1. LaPt4CuGa2 [R-3m], (11-20) surface, 10.6 Å film: PET-OMat-S (machine-learned potential) surface energy 1.1 J/m2
2. Y2HfP3 [I4/mmm], (110) surface, 13.6 Å film: HSE03 (remark: doubtful: it includes the strain energy of another functional's geometry) surface energy 0.7 J/m2
3. nickel arsenic sulfide [Pca2_1], (010) surface, 11.2 Å film: MACE-MPA-0 (machine-learned potential) surface energy 0.7 J/m2
4. Ni2AuAgSn4 [C2/m], (010) surface, 6.1 Å film: PET-OMat-S (machine-learned potential) surface energy 0.8 J/m2